1. Nb3Al (space group Pm-3n), free-standing 1.09 nm thick (111) film, 15 atomic layers, both faces Al-terminated, 300 K, current along [10-1], by projection on atomic spheres: r2SCAN relative contribution of atomic layer 7 from the top (aluminum) to the ballistic conductance 0.3 %, relative contribution of atomic layer 8 from the top (niobium) to the ballistic conductance 14.8 %, relative contribution of atomic layer 9 from the top (aluminum) to the ballistic conductance 0.3 %, relative contribution of atomic layer 10 from the top (niobium) to the ballistic conductance 13.6 %, relative contribution of atomic layer 11 from the top (aluminum) to the ballistic conductance 0.2 %, relative contribution of atomic layer 12 from the top (niobium) to the ballistic conductance 12.6 %
2. Co (space group Fm-3m, no. 225), unsupported (100) film with a thickness of 2.94 nm, made, 17 atomic layers thick, [011] transport at 300 K, states projected onto atom-centered spheres: PBEsol (remark: a lower magnetic state may have been missed) G_layer/G_total (ballistic, layer 7 from the top) 6.1 %, G_layer/G_total (ballistic, layer 8 from the top) 6.0 %, G_layer/G_total (ballistic, layer 9 from the top) 6.0 %
3. VSi2 (space group P6222), free-standing 0.61 nm diameter [0001] nanowire, 15 atoms per repeat, as V5Si10, 300 K, current along the wire, by projection on atomic spheres: r2SCAN (remark: partly reconstructed from the ideal cut; magnetic here, unlike the bulk, perhaps spuriously; functionals differ widely on its moments; its moments gain little, and may vanish with more k-points) proportion of the total ballistic conductance G_bal on atoms with reduced coordination 89.0 %
4. Al3Pd2 (space group P-3m1, no. 164), isolated [2-1-10] nanowire with a diameter of 0.76 nm, made, periodic Al7Pd5 cell of 12 atoms, current parallel to the wire at 300 K, weighted by atomic-sphere projections: r2SCAN (remark: partly reconstructed from the ideal cut) proportion of the total ballistic conductance G_bal on atoms with reduced coordination 83.0 %